- KYS2 (R-3m): r2SCAN+rVV10 specific heat at constant volume at 298 K 0.484 J/g·K
- In2GeSe4 (C2/m): HSE06 + spin-orbit coupling undoped Seebeck coefficient at 300 K -159 μV/K, undoped Seebeck coefficient at 600 K -65 μV/K, undoped Seebeck coefficient at 900 K -47 μV/K
- Ba2LuIrO6 (Fm-3m): DFT-PBEsol 300 K current-weighted mean free path of conduction electrons 5.3 nm, conductivity spin polarization (σ_maj − σ_min)/(σ_maj + σ_min) -100 %
- SrMgO2 (Pnma), valence-band holes: HSE06 + spin-orbit coupling thermopower at 900 K for a doping level of 1e+18 cm⁻³ 829 μV/K, thermopower at 900 K for a doping level of 1e+19 cm⁻³ 631 μV/K, thermopower at 900 K for a doping level of 1e+20 cm⁻³ 432 μV/K, thermopower at 900 K for a doping level of 1e+21 cm⁻³ 235 μV/K